With DFT-r2SCAN, we obtain for flat, uncovered fcc-Rh(331) surface without adsorbates (p(1×1) cell) a relaxation of the top interlayer spacing (negative if it contracts) of -9.3 %.
Calculations on the reaction C4H12NOSi* + H2 → C4H13NOSi + H* at a full inhibitor layer of bis(dimethylamino)dimethylsilane (bound by SiMe2(NMe2)2 + H* → SiC4H12N* + C2H7N; 1.8 per nm²) on amorphous Al2O3 film surface with an areal OH density of 7.2/nm² (cell footprint 1.11 nm²) with r2SCAN+rVV10 (remark: this method missed its lab check on layers' densities and losses; an unconfirmed saddle; one patch of a glass that a learned potential made; the slab has a lower form) yield an activation barrier (from the adsorbed state) of 1.91 eV and a transition-state energy (relative to the separated reactants) of 1.80 eV.
With ωB97M-V//ωB97X-D3(BJ), we obtain for the gas-phase dissociation WCl5(OH2)⁺ → WCl5⁺ + H2O (remark: not checked against measurements; far from the other functionals; a structure keeps a stray imaginary mode) a dissociation energy at 0 K of 1.04 eV.
Calculations on a Cu_Si center in zinc-blende SiC (neutral charge state, spin moment 3 μB, defect density 1×10²⁰ cm⁻³) with PBEsol (partly with r2SCAN force constants) + T-matrix and Boltzmann transport (remark: the same calculation in r2SCAN missed its lab check; leaves out scattering by the defect's spin or reorientation; may not be converged in the phonon mesh; from a small supercell, whose images affect the defect strongly) yield a reduction of the lattice thermal conductivity at 300 K of 55 % and an added thermal resistivity at 300 K of 2.5 m K/kW.
With DD-r2SCAN, we obtain for a Rh_Zn center in ZnO (net magnetization 2 μB (q = +1), 3 μB (q = 0)) a transition level above valence band (+1/0) of 1.58 eV and a transition level below conduction band (+1/0) of 1.76 eV.
With harmonic transition-state theory on r2SCAN+rVV10//rev-vdW-DF2, we obtain for the rearrangement of Hf(NH)Br2* into Hf(HBr)NBr* on the Hf/N termination of HfN(100) (remark: the same calculation in rev-vdW-DF2 missed its lab check on barriers; the program warned about an electronic state; probably too high; only an estimate, as no saddle converged) a log10 of the forward rate constant in s⁻¹ (200 °C) of -20.4, a log10 of the forward rate constant in s⁻¹ (300 °C) of -14.3, a log10 of the forward rate constant in s⁻¹ (400 °C) of -10.1 and a log10 of the backward rate constant in s⁻¹ (300 °C) of 11.7.
With r2SCAN ΔSCF on r2SCAN+rVV10 geometries, we obtain for a C atom (in C2H5; bonded to 2 H and C, and to O of the surface) of reacted GaEt3 (split into C2H5Ga (on Ir and O), C2H5 (on O) and C2H5 (on Ir)) on p(2×2)-O/Ir(111) (0.25 ML, fcc hollow) (0.98 nm⁻² coverage) (remark: its lab check passed, but had no case like this; other products may be lower) a core-level C 1s binding energy (from the Fermi level, calibrated to one measured line) of 285.37 eV.
Calculations on the band of the Si-Si stretch of SiH3 bonded to Si (one mode per cell) at the reacting site after the step Si2H6(g) → Si2H5* + H* (at neighbouring atoms of two dimers in one row (bare Si and bare Ge)) on clean, 2×1-reconstructed (001) face of silicon (cell covering 2.4 square nanometres) with r2SCAN+rVV10 (remark: not checked against measurements; this method's intensities are noisy on Si and Ge, and weak ones by twofold or more; the product may have lower forms) yield an infrared intensity (per cell, field normal to the surface) of 0.5 km/mol.
With PBEsol on r2SCAN+rVV10 geometries, we obtain for a substrate-free ZrO2 film 6 cation layers thick, cut parallel to the (001) plane of the antipolar Pbca crystal (indices for (a, b, c) = (10.1, 5.3, 5.1) Å, 2 H2O(ads) per 53 Å² on each side) (remark: not checked against measurements) an energy relative to the bulk monoclinic (P21/c) phase and free H2O at 0 K of 162.7 meV per cation and an energy of the crystal that it was cut from relative to the bulk monoclinic (P21/c) phase of 41.0 meV per cation.
With rev-vdW-DF2, we obtain for H adatom on a freestanding GaTe monolayer (remark: the same atoms are lower as another defect; not checked against measurements) a binding energy of the free neutral atom to the sheet (positive if bound) of 0.76 eV.
Calculations on Al vacancy in Al2Sc (space group Fd-3m) with PBEsol + dilute-defect thermodynamics with r2SCAN vibrations (remark: the same calculation in r2SCAN missed its lab check on diffusion in compounds) yield a log10 of the equilibrium concentration per lattice site at 400 °C (stoichiometric crystal) of -10.4, a log10 of the equilibrium concentration per lattice site at 400 °C (0.2 at.% excess Al) of -12.7 and a log10 of the equilibrium concentration per lattice site at 400 °C (0.2 at.% excess Sc) of -8.1.
With optB88-vdW//r2SCAN+rVV10, we obtain for the reaction [C2H6N]* + RuCp2 → C5H5* + [C2H6N]Ru(C5H5) (RuCp2 = bis(cyclopentadienyl)ruthenium) at a full inhibitor layer of bis(dimethylamino)dimethylsilane (bound by SiMe2(NMe2)2 → SiC4H12N* + C2H6N*; 1.1 per nm²) on bare TiN(100) (1.78 nm² cell) (remark: not checked against measurements; a structure isn't fully relaxed; from a constrained structure, not a true saddle) a transition-state energy (relative to the separated reactants) of 2.87 eV.
Calculations on O vacancy near the amorphous Al2O3/amorphous In3GaZn2O8 interface (at a depth of 4.2 Å in amorphous In3GaZn2O8 from interface 2, 3-fold coordinated by In) with TASK (remark: one site in one model; one charge is only metastable; the glass itself may hold the carrier; the defect moves or rebonds away from this site; not converged with the cell's size; a lower structure may be missing; the same calculation in HSE06 missed its lab check) yield a transition level above valence band of amorphous In3GaZn2O8 (+2/+1) of 2.92 eV and a transition level above valence band of amorphous In3GaZn2O8 (+2/0) of 2.09 eV.
Calculations on the reaction CH3C(CH3)O* → CH3C(CH2)O* + H* on Cu(111) with optB88-vdW//rev-vdW-DF2 (remark: the same calculation in rev-vdW-DF2 missed its lab check) yield an activation barrier from the adsorbed reactant of 1.04 eV and an energy of the transition state relative to the gas-phase reactant of 0.52 eV.
With HISS, we obtain for the F-for-O substitution in amorphous Ga-Zn oxide with 2 Ga to every 1 Zn (O site, pre-defect bonds to Ga of 1.84/1.86/1.89 Å, EF = EC, vs. ½F2 and ½O2) (remark: a learned potential made the glass; not checked against measurements; one site in one model; includes a lasting rearrangement of the glass) a formation energy (charge -1) of 1.59 eV.
With r2SCAN with HSE06 band edges, we obtain for an As_Zn center in ZnSe (chemical potentials referenced to the elemental phases) (remark: not checked against measurements) a formation energy with Fermi level in mid gap of 2.99 eV and a most stable charge with Fermi level in mid gap of 1 e.
With DFT-r2SCAN, we obtain for an O atom (bonded to 4 In; 2.96 Å from the defect) at an O vacancy holding two H (charge 0; as two H on metals; the missing O was bonded to 4 In and 1 Zn; nearest metals Zn at 1.7 Å, In at 2.4 Å, In at 2.6 Å, In at 2.7 Å and In at 2.7 Å) in amorphous In-Zn oxide (In:Zn = 5:1) (remark: such values missed their lab check; a learned potential made the glass) a quadrupole coupling C_Q of ¹⁷O of -1.90 MHz and a field-gradient asymmetry η of 0.83.
Calculations on the band of the O-H stretch of hydrogen-bonded OH bonded to Si (9 modes per cell) on β-Si3N4(0001) with 6.0 OH and 6.0 NH per nm² (1.5 nm² cell) with rev-vdW-DF2 (remark: not checked against measurements) yield an infrared intensity (per cell, field normal to the surface) of 70 km/mol.
With DFT-HSE06, we obtain for substitutional zirconium on the chlorine sublattice of an unsupported β-ZrNCl monolayer (remark: a shallow level, mostly set by the cell's size; depends on the cell's size; such values missed their lab check) a transition level above valence band (+1/0) of 2.54 eV, a transition level below conduction band (+1/0) of 0.35 eV and a transition level relative to the vacuum level (+1/0) of -4.89 eV.
With HISS, we obtain for O_i in amorphous InGaZnO4 generated with a cooling rate of 3 K/ps (peroxide configuration when the defect charge is 0, one O coordinated by Zn (2.05 Å) and two In (2.24, 2.26 Å), the other by two In (2.13, 2.17 Å), Fermi energy at the conduction band edge, relative to ½O2) (remark: a learned potential made the glass; not checked against measurements, and a related check on crystals missed; a single hole may be bound too weakly; one site in one model; includes a lasting rearrangement of the glass) a formation energy (charge -1) of 0.12 eV.
With r2SCAN+rVV10, we obtain for wurtzite AlN co-doped with Ca (16.7% of cation sites) and Ti (16.7% of cation sites) ((0001) film, +1% biaxial strain, one Al32Ca8Ti8N48 SQS) (remark: this method missed its lab check) an electromechanical coupling kt² of 10.1 %.
Calculations on HfO2 (space group No. 14) (baddeleyite phase, a < b < c, β = 100°, uniaxial compression along [001], all other stress components relaxed) with DFT-r2SCAN yield a volume change (at 12% compressive strain) of -8.5 %, a volume change (at 14% compressive strain) of -10.0 %, a volume change (at 16% compressive strain) of -11.4 %, a volume change (at 16.5% compressive strain) of -11.7 %, a volume change (at 17% compressive strain) of -12.0 % and a volume change (at 18% compressive strain) of -12.5 %.
Calculations on La on Hf's site in HfZrO4 (space group Cmmm) (with the pure elements as reservoirs) with DFT-HSE06 (remark: a lower state may be missing; a hybrid suits this metal reservoir poorly; not checked against measurements) yield a formation energy with Fermi level in mid gap of 2.04 eV, a most stable charge with Fermi level in mid gap of -1 e, a formation energy with Fermi level at valence band top (charge +1) of 3.90 eV, a formation energy with Fermi level at valence band top (charge 0) of 4.29 eV and a formation energy with Fermi level at valence band top (charge -1) of 4.69 eV.
With DFT-HSE06, we obtain for isolated Au adatom on an unsupported hBN monolayer (remark: such sites, shapes and spins missed their lab check) a net spin moment (charge +1) of 0.0 μB, a distance from the Au atom to its nearest neighbour, N (charge +1) of 2.09 Å, a Bader charge of the Au atom (charge +1) of 0.51 e, a net spin moment (charge 0) of 1 μB, a distance from the Au atom to its nearest neighbour, N (charge 0) of 2.78 Å and a Bader charge of the Au atom (charge 0) of -0.04 e.
Calculations on an isolated pair of neutral Si and Zn atoms (lowest electronic state found, head-on collision, by centre-of-mass energy) with scalar-relativistic CCSD(T) (remark: not checked against measurements) yield a distance of closest approach (at 1000 eV) of 0.4666 Å and a distance of closest approach (at 3000 eV) of 0.3116 Å.
With DD-RSH-CAM, we obtain for Ga on Ge's site in rutile GeO2 (space group P42/mnm) (remark: a lower state may be missing; the host's gap may be too wide; this method missed its lab check) a transition level above valence band (+1/0) of 0.41 eV, a transition level below conduction band (+1/0) of 4.82 eV, a transition level above valence band (0/-1) of 1.43 eV and a transition level below conduction band (0/-1) of 3.80 eV.
With B2GP-PLYP-D3(BJ)//ωB97X-D3(BJ), we obtain for the electron-induced dipolar dissociation of gaseous TaOF into O⁻ and TaF⁺ (remark: not checked against measurements) a thermochemical threshold energy at 0 K of 14.22 eV.
With ωB97X-D3(BJ), we obtain for gaseous Ru(EtCp)(CO)2⁻ (singlet, anion of: dicarbonyl(ethylcyclopentadienyl)ruthenium) a Hirshfeld charge on the Ru atom of 0.13 e, a Hirshfeld charge on the ethylcyclopentadienyl ligand of -0.48 e and a Hirshfeld charge on each carbonyl ligand of -0.33 e.
Calculations on an O vacancy (charge +1; the missing O was bonded to 1 In and 2 Zn; nearest metals In at 2.0 Å, Zn at 2.5 Å, Zn at 2.9 Å, Zn at 2.9 Å and Zn at 3.0 Å) in amorphous oxide with a metal composition of In:Ga:Zn = 1:3:6 with LAK on r2SCAN geometries (remark: not checked against measurements; a learned potential made the glass; it may ionize in a larger cell; this form is never the stable one in HSE06) yield a standard deviation of the whole ESR pattern from In, Ga and H hyperfine splittings of 602.5 mT, a standard deviation of the whole ESR pattern from In, Ga and H hyperfine splittings (without the nucleus that adds most) of 24.0 mT and a participation ratio of the spin (as a share of a cell of about 150 atoms) of 0.034.
Calculations on the gas-phase dissociation Te(SiMe3)Cl → Te(SiMe3) + Cl with r2SCAN-D4//ωB97X-D3(BJ) (remark: not checked against measurements) yield a bond dissociation energy at 0 K of 2.59 eV.
With HISS + transition-state theory with r2SCAN prefactors, we obtain for interstitial H in amorphous In-Ga-Zn-O with an In:Ga:Zn atomic ratio of 1:3:2 (simulation cell of 168 atoms, sample ID 2) (remark: a learned potential made the glass; the activation energy is too high, to judge by measurements) a log10 of the defect's diffusivity in cm²/s (at 100 °C, Fermi level at the conduction band minimum, with trapping at charge -1) of -19.6, a log10 of the defect's diffusivity in cm²/s (at 200 °C, Fermi level at the conduction band minimum, with trapping at charge -1) of -15.6, a log10 of the defect's diffusivity in cm²/s (at 300 °C, Fermi level at the conduction band minimum, with trapping at charge -1) of -13.0 and a log10 of the defect's diffusivity in cm²/s (at 400 °C, Fermi level at the conduction band minimum, with trapping at charge -1) of -11.2.
With a mean-field microkinetic model on RPBE//rev-vdW-DF2 (worse than guessing on published processes), we obtain for thermally activated (plasma-free) ALD of Al3Sc on Al3Sc(111) exposing both Al and Sc, exposures in the order ScBr3, Al(CH3)3, H2 (doses: 10 Pa for 2 s then 100 Pa for 10 s then 100 Pa for 10 s, with 5 s purges) (remark: this model missed its lab check; saturation is unsure, as dense layers rebuild the surface; no growth of Al3Sc, with solid C favoured; that may be false, as this functional puts deposition too far uphill; the co-reactant alone keeps depositing its own metal) a net Al growth per cycle (300 °C) of 0.024 atoms/nm² and a net Sc growth per cycle (300 °C) of 0.0080 atoms/nm².